Simulation summary

scattering in proportion to the density of states in PBEsol with spin-orbit coupling predicts that tiemannite (HgSe) (temperature: 300) has an undoped Seebeck coefficient at 300 K (scattering rate proportional to the DOS) of -105 μV K⁻¹.
scattering in proportion to the density of states in r2SCAN with spin-orbit coupling gives CaAuSb (F-43m) (temperature: 300) an undoped Seebeck coefficient at 300 K (scattering rate proportional to the DOS) of 60 μV K⁻¹.